With rev-vdW-DF2, we obtain for Se3 Te1 Zn4 in P-43m, No. 215 (remark: doubtful: it includes the strain energy of another functional's geometry) an enthalpy of mixing ΔH_mix from the F-43m end members ZnTe and ZnSe of 18.83 meV per atom.
With LDA, we obtain for a neutral As-on-Al antisite (As_Al) in zinc-blende AlAs in F-43m, No. 216 (32-atom cell, As-rich) (remark: doubtful: it includes the strain energy of another functional's geometry) an E_form of 1.3 eV.
Calculations on a nanosheet of Se1 Sn1 with HSE yield a VBM depth below vacuum of 4.4 eV.
Calculations on the (001) surface of In in I4/mmm, No. 139 (6.7 Å film) with WC (remark: doubtful) yield a density of states within about 0.2 eV of the Fermi energy of 0.431 states/eV per atom.
Calculations on the (111) surface of L12 Ni3Fe in Pm-3m (8.2 Å film) with EAM (force field) yield a surface energy per unit area of 1.7 J m⁻².
Calculations on the (11-20) surface of F1 Nb1 Sb1 in R3m, No. 160 (4.6 Å film) with GGA-PBEsol yield a work function Φ of 3.8 eV.
With r²SCAN, we obtain for a nanosheet of Hf2 S10 Zr3 a VBM depth below vacuum of 6.8 eV.
Calculations on Mo1 Nb1 S4 in C2/m, No. 12 with vdW-DF-C09 (remark: doubtful) yield a density of states within about 0.4 eV of the Fermi energy of 0.456 states/eV per atom.
Calculations on Na4 S5 Se1 in Cm, No. 8 with r²SCAN (remark: doubtful) yield a hole effective mass (harmonic mean over directions) of 1.707 m0.
Calculations on a neutral vacant F site (Va_F) in B1 Be2 F2 K1 O3 in R32, No. 155 (36-atom cell, from the pure elements) with r2SCAN+rVV10 (remark: doubtful: it includes the strain energy of another functional's geometry) yield an E_form of 7.1 eV.
With PBE+D3(BJ), we obtain for the neutral Cu interstitial (Cu_i) in Janus PtSSe in P3m1, No. 156 (27-atom cell, from the pure elements) an E_form of 1.5 eV.
Calculations on a sheet of ScSbSeTe2 in R3m (1 layer) with r2SCAN+rVV10 (remark: doubtful) yield a VBM depth below vacuum of 4.5 eV.